Task: estimate the DFT-r2SCAN result for antimony replacing tantalum in hexagonal tantalum diboride (x_Sb = 12.5%).
Answer: cell length a 3.096 Å, lattice parameter c 3.426 Å, ⟨d⟩ from the doped site to its 12 NNs 2.525 Å and ΔV/V (per-atom volumes) 4.058 %

Q: What does rev-vdW-DF2 give for a 2D sheet of InSnTe in R$\bar{3}$m, No. 166 (N = 2 layers)?
A: The IP is 4.94 eV.

Task: estimate the DFT-r2SCAN result for the neutral barium self-interstitial in Ba$_{2}$Pt$_{6}$BSb in R$\bar{3}$m, No. 166 (30 atoms/cell).
Answer: maximum host-atom displacement 1.094 Å

Q: What does DFT-PBEsol give for a neutral Al-on-In antisite (next to 4 Sb) in In3Al3P2Sb4 in P1 (24-atom cell, from the pure elements)?
A: The energy of formation is -0.36 eV.

Task: estimate the DFT-PBEsol result for Zr$_{6}$FeCo$_{5}$(0 1 0) in Cmmm, No. 65 (13.3-Å-thick slab).
Answer: work function φ 3.91 eV

Task: estimate the DFT-HSE06 result for bromine replacing selenium (site 3 of 4) in GeSb$_{4}$Se$_{7}$ in P$\bar{3}$m1, No. 164 (on 1 of 28 sublattice sites) (remark: doubtful: it includes the strain energy of another functional's geometry).
Answer: substitutional energy 0.24 eV

Q: What does r²SCAN+rVV10 give for CaZnAs in C2/m, No. 12?
A: The hole effective mass (harmonic mean over directions) is 0.747 m_0.

Task: estimate the DFT-r2SCAN result for Au substituting for Ti in TiS in P-6m2 (1 in 18).
Answer: cell length a 3.294 Å, lattice parameter c 3.214 Å, ⟨d⟩ from the doped site to its 6 NNs 2.638 Å and ΔV/V (per-atom volumes) 1.819 %

Task: estimate the optB88-vdW result for Sr$_{2}$TeBr$_{2}$ in R$\bar{3}$m, No. 166.
Answer: V/N 37.1 A^3/atom

Q: What does DFT-PBEsol give for Sc$_{2}$PBi(11$\bar{2}$0) in P6$_{3}$/mmc, No. 194 (7.6-Å-thick slab)?
A: The surface energy γ is 1.24 J m-2.

Q: What does optB88-vdW give for platinum replacing magnesium in chalcopyrite magnesium germanium phosphide (on 1 of 8 sublattice sites)?
A: The calculated max. energy gap near E$_{F}$ is 0.549 eV and the calculated electronic gap between occupied and empty levels is 0.201 eV.
In experiments on undoped MgGeP2 (sphalerite, F-43m), the band gap is 2.0 eV.

Task: estimate the DFT-PBEsol result for a (11-20)-oriented surface of rhombohedral CaHgI2 in R-3m, rhombohedral (slab thickness = 15.4 Å) (remark: doubtful: this method may have relaxed the cell to another structure than the given one).
Answer: IP 5.60 eV

Q: What does DFT-PBEsol give for aluminum replacing oxygen (site 3 of 9) in Ba$_{2}$Ru$_{7}$O$_{18}$ in P$\bar{1}$, No. 2 (on 1 of 18 sublattice sites)?
A: The near-Fermi-level density of states (DOS, window half-width ≈ 0.4 eV) is 0.554 states/eV per atom.

Task: estimate the SevenNet-l3i5 (machine-learned potential) result for a neutral aluminum-on-germanium antisite defect in Y$_{3}$PtAl$_{3}$Ge$_{2}$ in P$\bar{6}$2m, No. 189 (27-atom supercell, referenced to the pure elements).
Answer: energy of formation 0.86 eV

Task: estimate the EAM (force field) result for TaCoNiAl in F$\bar{4}$3m, No. 216.
Answer: modulus of rigidity (Hill average) 22.52 GPa, VRH-averaged elastic modulus E 63.93 GPa, elastic constant C$_{11}$ 135.7 GPa, elastic constant C$_{12}$ 130.0 GPa, elastic constant C$_{44}$ 62.10 GPa and ν$_{VRH}$ 0.419

Q: What does DFT-PBEsol give for ScCu$_{6}$Si$_{2}$ in P4/mmm, No. 123?
A: The near-Fermi-level density of states (DOS, window half-width ≈ 0.4 eV) is 0.345 states/eV per atom.

Q: What does DFT-PBEsol give for Mg$_{6}$AgGa in Fmmm, No. 69?
A: The V/N is 20.4 A^3/atom.

Q: What does PBEsol+DMFT give for Na2TiNi2S4 in P-1?
A: The largest long-lived d-shell local moment in the paramagnetic state is 0.238 μB and the max. instantaneous d moment is 1.501 μB.

Q: What does DFT-HSE06 give for Ga substituting for Cd in CdO in Fm-3m (1 in 16)?
A: The near-Fermi-level density of states (DOS, window half-width ≈ 0.4 eV) is 0.034 states/eV per atom.

Task: estimate the DFT-PBEsol result for HfZr$_{2}$S$_{6}$(11$\bar{2}$0) in P$\bar{3}$m1, No. 164 (4.7-Å-thick slab).
Answer: IP 5.07 eV

Task: estimate the HISS result for Sc$_{2}$IrPt(1 1 0) in P4/mmm, No. 123 (4.5-Å-thick slab).
Answer: calculated band gap 0.00 eV

Task: estimate the r²SCAN+rVV10 result for aluminum replacing indium (site 5 of 5) in ordered In$_{0.625}$Ga$_{0.375}$Te$_{0.125}$Se$_{0.875}$ in P3m1, No. 156 (on 1 of 15 sublattice sites).
Answer: substitutional energy -0.43 eV

Task: estimate the AM05 result for tungsten replacing vanadium (8-fold site) in V$_{3}$Mn$_{4}$Si in R$\bar{3}$m, No. 166 (on 1 of 12 sublattice sites).
Answer: near-Fermi-level density of states (DOS, window half-width ≈ 0.4 eV) 0.642 states/eV per atom, spin polarisation of the electronic states near the Fermi level -14.26 %, total spin moment per cell 2.176 μB and largest atomic spin magnetic moment 0.296 μB

Task: estimate the optPBE-vdW result for rhodium replacing cobalt in CaCo$_{2}$SiP in I4mm, No. 107 (on 1 of 10 sublattice sites).
Answer: near-Fermi-level density of states (DOS, window half-width ≈ 0.4 eV) 0.619 states/eV per atom

Q: What does DFT-r2SCAN give for V$_{6}$Fe$_{7}$(10$\bar{1}$1) in R$\bar{3}$m, No. 166 (3.9-Å-thick slab) (remark: doubtful)?
A: The surface energy γ is 2.47 J m-2.

Task: estimate the r²SCAN+SOC result for Te substituting for In in rock-salt InP in Fm-3m (1 in 27).
Answer: substitutional energy 0.84 eV

Q: What does DFT-PBEsol give for rubidium hexabromotitanate(IV) in Fm$\bar{3}$m, No. 225?
A: The modulus of rigidity (Hill average) is 6.81 GPa, the VRH-averaged elastic modulus E is 17.50 GPa, the elastic constant C$_{11}$ is 19.41 GPa, the elastic constant C$_{12}$ is 10.55 GPa, the elastic constant C$_{44}$ is 9.10 GPa and the ν$_{VRH}$ is 0.284.

Q: What does DFT-PBEsol give for Ir$_{3}$WO$_{8}$ in Immm, No. 71?
A: The heat of formation is -1.16 eV atom⁻¹.

Task: estimate the rSCAN result for a neutral strontium-site vacancy (site 2 of 2) in SrBiO$_{3}$ in R3, No. 146 (30 atoms/cell) (remark: doubtful: the moment doesn't fit the electron count, so bands are partly filled on this k-mesh).
Answer: total spin moment per cell 0.867 μB and largest atomic spin magnetic moment 0.135 μB

Task: estimate the MACE-MPA-0 (machine-learned potential) result for silver replacing iron (site 2 of 6) in MnFe$_{9}$CoPt in P4mm, No. 99 (on 1 of 18 sublattice sites).
Answer: substitutional energy 1.52 eV

Q: What does DFT-r2SCAN give for a neutral silver-site vacancy (6-fold site) in Ca$_{3}$Ag$_{4}$Al$_{7}$ in P$\bar{1}$, No. 2 (28 atoms/cell)?
A: The near-Fermi-level density of states (DOS, window half-width ≈ 0.4 eV) is 0.364 states/eV per atom.

Q: What does DFT (LDA) give for Sc3AgAl3Ge2 in P31m?
A: The near-Fermi-level density of states (DOS, window half-width ≈ 0.4 eV) is 0.507 states/eV per atom.